Calculated properties

compound & system & functional & remark & result \\
\hline
bare diamond(100), with symmetric dimers (2×1) & Al atom (in CH2AlCl; bonded to C and Cl, and to C of the surface) of reacted AlMe2Cl (split into CH2AlCl (on C), CH3 (on C) and H (on C)), coverage 0.99 per nm² & HSE06 ΔSCF on r2SCAN+rVV10 geometries & its lab check passed, but had no case like this; its calibration, in a metal, may not carry over; other products may be lower & core-level Al 2p3/2 binding energy (from the vacuum level of the adsorbate-free surface, calibrated to one measured line) 79.84 eV \\
clean Al(111) surface & surface Al atom (bonded to 3 Al, and to C and Zn of the adsorbate; 1.7 Å above the adsorbate-free surface's top heavy atom) beside the adsorbed product of the step ZnEt* → Zn* + Et* (earlier: ZnEt2 dissociates at its bond to Et), coverage 0.91 per nm² & r2SCAN ΔSCF on r2SCAN+rVV10 geometries & its lab check passed, but had no case like this; the product may have lower forms & core-level Al 2p3/2 binding energy (from the Fermi level, calibrated to one measured line) 72.30 eV; core-level Al 2p3/2 binding-energy shift (relative to the substrate's own line) -0.35 eV; initial-state part of the Al 2p3/2 shift (relative to the substrate's own line) -0.37 eV; final-state (screening) part of the Al 2p3/2 shift (relative to the substrate's own line) 0.02 eV \\
AlN(0001) with 0.75 F per top-layer Al atom & surface Al atom (bonded to 3 N and F; 1.8 Å below the adsorbate-free surface's top heavy atom) beside intact adsorbed BCl3, coverage 1.00 per nm² & r2SCAN ΔSCF on r2SCAN+rVV10 geometries & its lab check passed, but had no case like this; the slab has an unscreened polarization field; the slab's own field lowers the top's lines by roughly 0.55 eV against the substrate's; its calibration, in a metal, may not carry over; a bond of the surface opens & core-level Al 2p3/2 binding energy (from the vacuum level of the adsorbate-free surface, calibrated to one measured line) 80.95 eV \\
bare β-Si3N4(10-10) & Al atom (in CH3Al; bonded to C, and to 3 N of the surface) of reacted AlMe3 (split into CH3Al (on N) and 2 × CH3 (on Si)), coverage 0.76 per nm² & r2SCAN ΔSCF on r2SCAN+rVV10 geometries & its lab check passed, but had no case like this; its calibration, in a metal, may not carry over; other products may be lower & core-level Al 2p3/2 binding energy (from the vacuum level of the adsorbate-free surface, calibrated to one measured line) 79.61 eV \\
TiN(100) (clean surface) & Al atom (in AlCl2; bonded to 2 Cl, and to N and Ti of the surface) of the adsorbed product of the step AlCl3 → AlCl2* + Cl*, coverage 0.86 per nm² & PBEsol ΔSCF on r2SCAN+rVV10 geometries & its lab check passed, but had no case like this; its calibration, in a metal, may not carry over; the product may have lower forms & core-level Al 2p3/2 binding energy (from the Fermi level, calibrated to one measured line) 73.44 eV \\
clean (0001)-oriented α-Al$_2$O$_3$ surface & surface Al atom (bonded to 3 O, and to Cl of the adsorbate; 0.4 Å above the adsorbate-free surface's top heavy atom) beside the adsorbed product of the step BCl3 → BCl2* + Cl*, coverage 0.73 per nm² & r2SCAN ΔSCF on r2SCAN+rVV10 geometries & its lab check passed, but had no case like this; its calibration, in a metal, may not carry over; the product may have lower forms & core-level Al 2p3/2 binding energy (from the vacuum level of the adsorbate-free surface, calibrated to one measured line) 80.00 eV \\
clean Ta(110) surface & Al atom (in CH3Al; bonded to C, and to 4 Ta of the surface) of the adsorbed product of the step AlMe2* → AlMe* + Me* (earlier: AlMe3 monomer dissociates at its bond to Me), coverage 0.81 per nm² & PBEsol ΔSCF on r2SCAN+rVV10 geometries & its lab check passed, but had no case like this; its calibration, in a metal, may not carry over; the product may have lower forms & core-level Al 2p3/2 binding energy (from the Fermi level, calibrated to one measured line) 72.09 eV \\
clean Au(111) surface & Al atom (in C2H6Al; bonded to 2 C, and to 2 Au of the surface) of the adsorbed product of the step AlMe3 → AlMe2* + Me*, coverage 0.86 per nm² & PBEsol ΔSCF on r2SCAN+rVV10 geometries & its lab check passed, but had no case like this; the real surface's full reconstruction is left out; its calibration, in a metal, may not carry over; the product may have lower forms & core-level Al 2p3/2 binding energy (from the Fermi level, calibrated to one measured line) 72.40 eV \\